First-principles data

HSE06 with spin-orbit coupling gives Bi2O2Te (bismuth oxytelluride) (I4/mmm) a spin–orbit lowering of the HSE06 gap E_g of 0.26 eV.
HSE06 with spin-orbit coupling gives Ca5Al2Bi6 (Pbam) a spin–orbit lowering of the HSE06 gap E_g of 0.00 eV.
HSE06 with spin-orbit coupling predicts that ordered In0.5Al0.5Bi (I-42d) has a spin–orbit lowering of the HSE06 gap E_g of 0.00 eV.
HSE06 with spin-orbit coupling gives Na2Au3Bi5 (Cmc2_1) a spin–orbit lowering of the HSE06 gap E_g of 0.00 eV.
HSE06 with spin-orbit coupling gives TlNi3S3 (P6_3/m) a spin–orbit lowering of the HSE06 gap E_g of 0.00 eV.
HSE06 with spin-orbit coupling predicts that chalcopyrite CdSnSb2 has a spin–orbit lowering of the HSE06 gap E_g of 0.17 eV.
HSE06 with spin-orbit coupling predicts that BiPdTe (P2_13) has a spin–orbit lowering of the HSE06 gap E_g of 0.00 eV.
HSE06 with spin-orbit coupling predicts that HfTeSe (P3m1) has a spin–orbit lowering of the HSE06 gap E_g of 0.29 eV.
HSE06 with spin-orbit coupling gives HfTe4 (P4/mcc) a spin–orbit lowering of the HSE06 gap E_g of 0.00 eV.
HSE06 with spin-orbit coupling gives Bi4SiTe7 (P-3m1) a spin–orbit lowering of the HSE06 gap E_g of 0.93 eV.
HSE06 with spin-orbit coupling gives AgPbSbTe3 (Imm2) a spin–orbit lowering of the HSE06 gap E_g of 0.00 eV.
HSE06 with spin-orbit coupling gives testibiopalladite (PdSbTe) a spin–orbit lowering of the HSE06 gap E_g of 0.00 eV.